First-principles data

According to r2SCAN meta-GGA, a free-standing 3.11 nm thick (110) film of CuAl2 in #140 (29 atomic layers, both faces Al-terminated and cut 1.35 Å above the next Al layer, with 4.9 O atoms/nm² adsorbed in an ordered layer on the top face) (remark: not checked against measurements) has an adsorption energy per O atom relative to ½ O2 (negative = bound, no ZPE) of -4.38 eV.
According to RPBE on rescaled r2SCAN geometries, a free-standing 1.14 nm thick (110) film of Cu in #225 (9 atomic layers, with 5.5 O atoms/nm² adsorbed in an ordered layer on the top face) (remark: not checked against measurements) has an adsorption energy per O atom relative to ½ O2 (negative = bound, no ZPE) of -1.26 eV.